DFT results

Q: What does PBEsol ΔSCF on r2SCAN+rVV10 geometries give for a surface Ti atom (bonded to 6 N; 3.6 Å below the surface's top heavy atom; one of 12 alike) of TiN(111), with a full layer of F in the places of the next N (remark: its lab check passed, but had no case like this; an idealized termination; its calibration, in a metal, may not carry over)?
A: The EB(Ti 2p3/2) (EF = 0, calibrated to one experimental line) is 454.72 eV.

Task: estimate the PBEsol ΔSCF on r2SCAN+rVV10 geometries result for a surface Ti atom (bonded to 7 Si, and to Cl of the adsorbate; 0.1 Å above the adsorbate-free surface's top heavy atom) beside intact adsorbed AlCl3 on pristine (001) facet of C54-type TiSi₂ (at a coverage of 0.64/nm²) (remark: its lab check passed, but had no case like this; the thin slab distorts; the surface is metastable, as it has a lower form; its calibration, in a metal, may not carry over; at best metastable, as a reacted form is lower; a bond of the surface opens).
Answer: EB(Ti 2p3/2) (EF = 0, calibrated to one experimental line) 453.99 eV

Q: What does HSE06 ΔSCF on r2SCAN+rVV10 geometries give for a surface Ti atom (bonded to 4 O and 2 Cl; 2.6 Å below the surface's top heavy atom) of chlorinated rutile TiO2(110), with 2.6 terminal Cl and 2.6 bridging Cl per nm² (remark: its lab check passed, but had no case like this; its calibration, in a metal, may not carry over; less sure, as electrons probably drifted into a level that the hole pulls down; less sure for a transition metal in a compound)?
A: The vacuum-referenced Ti 2p3/2 core-level binding energy calibrated against one experimental peak is 464.51 eV.